Calculated properties

We ran a mean-field microkinetic model on RPBE//rev-vdW-DF2 (worse than guessing on published processes) on thermal ALD of ZrSi2 on Si-terminated ZrSi2(021) (axes c < a < b) from Zr(CH3O)(MeCp)2(CH3), then SiH3CH3 (doses: 10 Pa for 2 s then 100 Pa for 10 s, with 5 s purges) (remark: this model missed its lab check; the model has no sink for the precursor's carbon, so any that stays limits growth; no growth of ZrSi2, with solid C favoured; that may be false, as this functional puts deposition too far uphill) and found that its net Si GPC at 400 °C is 0.00 atoms/nm² and its net Zr GPC at 400 °C is 0.00 atoms/nm².